According to HSE, tetragonal MnNiCu₂ (No. 139) has a N(E) within ~0.2 eV of E_F of 0.203 states/eV per atom, a spin polarization near E_F of 4.73 % and a max. atomic spin moment m_s of 4.174 Bohr magnetons.

According to optB86b-vdW, orthorhombic Mg₃RhGa₂ (No. 71) (+2% uniaxial deformation along [100], cell otherwise fixed) has a N(E) within ~0.2 eV of E_F of 0.457 states/eV per atom.

According to HSE, TiAl3-type TaPd₃ ((001) biaxial strain, ε = +3%) has a N(E) within ~0.2 eV of E_F of 0.297 states/eV per atom, a mean carrier speed at the Fermi energy of 6.515 10⁵ m/s, a strain-induced change in total energy of 25.89 meV per atom and a half-trace of the in-plane stress tensor (compression negative) of 8.478 GPa.

At the r²SCAN level, cubic LaRu (No. 221) shows a N(E) within ~0.2 eV of E_F of 0.682 states/eV per atom, an orientationally averaged unscreened plasma frequency of 6.290 eV and a bulk resistivity × MFP, directional mean of 8.970 10⁻¹⁶ Ω m².

At the WC level, NbWGe2Si2 (P4mm) shows a N(E) within ~0.2 eV of E_F of 0.262 states/eV per atom.

According to rVV10, monoclinic HfZrS₂Te₂ (No. 8) ((100) biaxial strain, ε = -1%) has a N(E) within ~0.2 eV of E_F of 0.143 states/eV per atom, a strain-induced change in total energy of 1.832 meV per atom and a half-trace of the in-plane stress tensor (compression negative) of -1.044 GPa.

At the LDA level, tetragonal CaFe₂Si₂ (No. 139) (uniaxially strained by -2% along [100]) shows a N(E) within ~0.2 eV of E_F of 0.921 states/eV per atom, a spin polarization near E_F of -54.91 % and a max. atomic spin moment m_s of 1.375 Bohr magnetons.

At the GGA-PBEsol level, cubic ScCu₄In (No. 216) shows a N(E) within ~0.2 eV of E_F of 0.111 states/eV per atom.

According to WC, Au3Ge (Pm-3m) has a N(E) within ~0.2 eV of E_F of 0.288 states/eV per atom.

At the GGA-PBEsol level, hexagonal WAlB₄ (No. 191) shows a N(E) within ~0.2 eV of E_F of 0.348 states/eV per atom, a Hill shear modulus of 137.3 GPa, a Hill Young's modulus E_H of 346.6 GPa, a C11 of 592.8 GPa, a C12 of 170.4 GPa and a C13 of 70.14 GPa.

According to HSE, cubic TiAuZnAl (No. 216) has a N(E) within ~0.2 eV of E_F of 0.461 states/eV per atom, a mean carrier speed at the Fermi energy of 4.198 10⁵ m/s, a Hill shear modulus of 18.70 GPa, a Hill Young's modulus E_H of 53.55 GPa, a C11 of 137.9 GPa and a C12 of 128.0 GPa.

According to MS-PBEl, tetragonal TaMoVCrC₂ (No. 99) has a N(E) within ~0.2 eV of E_F of 0.506 states/eV per atom.

According to r²SCAN, tetragonal Y₃In₂Al (No. 123) has a N(E) within ~0.2 eV of E_F of 0.590 states/eV per atom, an orientationally averaged unscreened plasma frequency of 3.526 eV, an ω_p (basal plane) of 3.904 eV, a bulk resistivity × MFP, directional mean of 24.58 10⁻¹⁶ Ω m², a (ρλ)_ab of 21.03 10⁻¹⁶ Ω m² and a bulk resistivity × MFP, c direction of 37.08 10⁻¹⁶ Ω m².

At the HSE level, orthorhombic W₃Ru (No. 71) shows a N(E) within ~0.2 eV of E_F of 0.585 states/eV per atom and a mean carrier speed at the Fermi energy of 5.542 10⁵ m/s.

According to GGA-PBEsol, tetragonal Ba₂Co₂OSe₂F₂ (No. 139) has a N(E) within ~0.2 eV of E_F of 0.502 states/eV per atom, a spin polarization near E_F of -45.50 %, a Hill shear modulus of 34.51 GPa, a Hill Young's modulus E_H of 89.48 GPa, a C11 of 130.5 GPa and a C12 of 75.87 GPa.

According to r²SCAN, hexagonal Ti₆InSn (No. 187) has a N(E) within ~0.2 eV of E_F of 0.823 states/eV per atom.